Simulation summary

Within r²SCAN+rVV10, a Cl atom (in ClF; bonded to F, and to O of the surface; accepting an H bond from O) of reacted ClF3 (split into ClF2O (with O from the slab, on In) and F (on In)) on InGaZnO4 (amorphous, 6.9 surface OH per nm²) (0.86 nm⁻² coverage) (remark: one small patch, and a learned potential made the glass; the surface is metastable, as it has a lower form; other products may be lower) is found to have a d_Cl-F of 1.79 Å, a Cl(adsorbate)-O(surface) bond distance of 1.52 Å, a d(H···A) of the H-bond accepted from O of 2.46 Å and a vertical distance above the highest heavy atom of the adsorbate-free surface of 0.8 Å.